barium magnesium aluminum silicide (BaMgAl2Si) (I4mm) by DFT (PBEsol) -> density 3.51 g/cm³, states at Fermi level 0.22 per eV per atom
calcium tungsten oxide (CaW2O6) (R32) by r2SCAN meta-GGA -> density 7.35 g/cm³, energy above competing phases 73 meV/atom, cohesive energy 6.44 eV/atom, states at Fermi level 0.22 per eV per atom